Au8Zn2Al (C2/m, monoclinic) was studied in r2SCAN, where its mean imaginary part of the interband dielectric function from 800 to 2500 nm equals 43.
Within r2SCAN, Ti3Ir2Zn (P-3m1) is found to have an average Ti Bader charge of 1.45 e, an average Ir Bader charge of -2.07 e and an average Zn Bader charge of -0.23 e.
MnInGaBr4 (P21/m) was studied in r2SCAN+U+rVV10, where its minimum manganese–bromine bond distance d_min equals 2.48 Å, its minimum gallium–bromine bond distance d_min equals 2.96 Å and its minimum indium–bromine bond distance d_min equals 3.19 Å.
SrErCuS3 (Cmcm, orthorhombic) was studied in r2SCAN (remark: 4f levels left out), where its band-gap shift per unit pressure equals -15.4 meV/GPa, its calculated V(dE_g/dV) equals 0.95 eV, its calculated volume deformation potential of the minimum direct band gap equals 0.05 eV and its bulk modulus of elasticity equals 61.7 GPa.
YbIrSn (P-62m, hexagonal) was studied in r2SCAN, where its Sn 5s orbital occupancy per atom equals 1.2, its barycentre of the filled part of the Sn 5s band referenced to the Fermi energy equals -7.93 eV, its Sn 5p orbital occupancy per atom equals 2.5 and its barycentre of the filled part of the Sn 5p band referenced to the Fermi energy equals -3.32 eV.
Within r2SCAN, NbV2Au2 (I4/mmm, tetragonal) is found to have a shear modulus μ of 58.8 GPa, a Young modulus of 156 GPa, a Poisson ratio (ν) of 0.32, a crystal density of 12 g/cm3, a bulk modulus of elasticity of 146 GPa and an AU of 0.84.
Ba2Zn2P3 (C2/m, monoclinic) was studied in r2SCAN+rVV10, where its E_form equals -0.94 eV/atom.
KCe2S4 (Pnma, orthorhombic) was studied in r2SCAN+rVV10, where its average volume of potassium atoms by Bader partitioning equals 20.6 Å3, its average volume of cerium atoms by Bader partitioning equals 19.5 Å3 and its average volume of sulfur atoms by Bader partitioning equals 31.8 Å3.
Within r2SCAN, SrCa2Pd7Pt2 (R-3m, rhombohedral) is found to have an imaginary part of the dielectric constant due to interband transitions at 3 eV of 9.9 and an imaginary part of the dielectric constant due to interband transitions at 5 eV of 5.2.
Within r2SCAN+rVV10, C14H12Cl4Sn (C2/c, monoclinic) is found to have an E above hull of 167 meV per atom, a cohesive energy of the solid of 4.82 eV/atom, a crystal density of 1.96 g/cm3 and a formation energy with SOC of -0.148 eV/atom.
Mn3Ni2Pt3 (Immm, orthorhombic) was studied in r2SCAN, where its bulk elastic modulus equals 187 GPa.
Within r2SCAN+rVV10, ZnCr2Te4 (Fd-3m, cubic) is found to have a Vzz at the Zn nucleus of 0.00 ×10²¹ V/m², a Vzz at the Cr nucleus of -1.11 ×10²¹ V/m², a Cr-site field-gradient asymmetry parameter of 0.00, a Cr quadrupolar coupling constant CQ (absolute value) of 4.03 MHz, a maximum chromium nuclear quadrupole resonance (NQR) frequency of 2.01 MHz and a Vzz at the Te nucleus of 11.3 ×10²¹ V/m².
Zr2VNi4As4 (Pm, monoclinic) was studied in r2SCAN, where its volume dependence of the magnetic moment, ∂ln m/∂ln V equals 3.57 and its bulk modulus of elasticity equals 138 GPa.
Ce(TeO3)2 (P21/c, monoclinic) was studied in r2SCAN, where its valence-band separation Ev1 − Ev2 equals 0.00 eV.
Within r2SCAN, CaCr2O7 (P21) is found to have a calculated minimum direct energy gap of 2.55 eV.
CuHg(SeO3)2 (P21/c, monoclinic) was studied in r2SCAN, where its energy separation to the next valence band of the same spin equals 0.00 eV.